Computed values

We ran PBE on the (010) surface of SrGa2In2 (space group Imm2) (9.8 Å film) and found that its surface energy is 0.5 J/m².
We ran PBEsol on the (010) CrMnAs2 surface (space group Pmc21) (12.2 Å thick film) and found that its surface energy is 2.3 J/m².
We ran PBEsol on the (010) surface of HfTiNbN3 (space group Imm2) (6.5 Å film) and found that its surface energy is 1.6 J/m².
When the (0001) beta-Sn3N4 surface (space group P63/m) (8.6 Å thick film) is calculated with r2SCAN (remark: doubtful: it includes the strain energy of another functional's geometry), the surface energy is 1.9 J/m².
We ran PBEsol on the (001) surface of TaW2 (space group Fmmm) (6.8 Å film) and found that its surface energy is 3.6 J/m².
When the (010) surface of Ga3AlN4 (space group C2/m) (6.0 Å film) is calculated with PBE, the surface energy is 1.8 J/m².
When the (11-20) Si5C surface (space group P3m1) (7.2 Å thick film) is calculated with PBEsol (remark: doubtful: it includes the strain energy of another functional's geometry), the surface energy is 1.1 J/m².
When the (10-10) surface of 2H-GaCuO2 (space group P63/mmc) (5.2 Å film) is calculated with r²SCAN+D3(BJ)-ATM, the surface energy is 1.0 J/m².
We ran PBEsol on the (100) Ag2S surface (space group P43212) (4.5 Å thick film) and found that its surface energy is 0.4 J/m².
When the (001) Si2C3 surface (space group C2/m) (16.9 Å thick film) is calculated with LDA (remark: doubtful: it includes the strain energy of another functional's geometry), the surface energy is 1.7 J/m².
When the (001) surface of fcc La (space group Fm-3m) (20.6 Å film) is calculated with r2SCAN, the surface energy is 0.7 J/m².
When the (001) Zr2N surface (space group P42/mnm) (8.2 Å thick film) is calculated with PBE (remark: doubtful: it includes the strain energy of another functional's geometry), the surface energy is 2.2 J/m².
When the (11-20) RhCo surface (space group P-6m2) (7.9 Å thick film) is calculated with PBEsol, the surface energy is 2.8 J/m².
We ran PBEsol on the (10-10) Sc2InN3 surface (space group P-3m1) (8.4 Å thick film) and found that its surface energy is 2.9 J/m².
We ran PBEsol on the (101) surface of Ir2Cu (space group I4/mcm) (3.5 Å film) and found that its surface energy is 1.7 J/m².
We ran PBEsol on the (010) CoNiGeSi surface (space group Pmn21) (10.5 Å thick film) and found that its surface energy is 2.4 J/m².